DFT results

We ran DFT-r2SCAN on rutile-type PdF2 (P42/mnm) and found that its lowest zone-center optical phonon frequency (negative if imaginary) is -174.6 cm⁻¹.
We ran rev-vdW-DF2 on trigonal S3 Se3 Sn1 Ti2 (P3m1) (uniaxially strained by -1.5% along [1$\bar{1}$00]) and found that its calculated E$_{g}$ is 0.00 eV.
We ran SCAN+rVV10 on monoclinic H6 Hg1 Mn1 (C2/m) and found that its magnetic moment is 0.38 μB/atom.
When tetragonal Au1 Ni1 Rh4 Zn6 (I4/mmm) is calculated with DFT-r2SCAN, the near-Fermi-level density of states (DOS, window half-width ≈ 0.4 eV) is 0.396 states/eV per atom.
We ran DFT (LDA) on Ru3ZnSi2 (P4/mmm) (at 6 GPa) and found that its near-Fermi-level density of states (DOS, window half-width ≈ 0.2 eV) is 0.617 states/eV per atom.
We ran DFT (LDA) on D03 Fe$_{3}$Al (+1.5% [110] uniaxial strain, lateral dimensions fixed) and found that its orbital magnetic moment of the most magnetic element is 0.041 Bohr magnetons, its E$_{strained}$ − E$_{unstrained}$ is 2.744 meV/atom and its uniaxial tensile stress (negative in compression) is 5.505 GPa.
We ran SCAN on Ca3CoO6 (Fm-3m) and found that its E$_{form}$ is -2.13 eV per atom.
When cubic Ba2 Ir1 Nb1 O6 (Fm$\bar{3}$m) is calculated with DFT (LDA) (remark: doubtful), the electron band mass is 0.38 m_0.